Calculated properties

r2SCAN meta-GGA gives V2Rh2In in I4/mmm a calculated density of 9.506 g/cm^3, an average nearest-neighbor distance ⟨dNN⟩ of 2.611 Å, an a of 2.961 Å, a unit cell dimension c of 16.84 Å and a mean distance between the vanadium site and the 14 closest atoms of 2.771 Å.
rev-vdW-DF2 predicts that Mg2NCl in P-6m2 has a calculated density of 2.204 g/cm^3, an average nearest-neighbor distance ⟨dNN⟩ of 2.202 Å, an a of 3.724 Å, a unit cell dimension c of 18.45 Å and an avg. 1NN shell distance (Mg site) of 2.151 Å.